When SnAu2Na (P6_3/mmc) is calculated with r²SCAN, the magnetic moment is 0.00 μ_B/atom.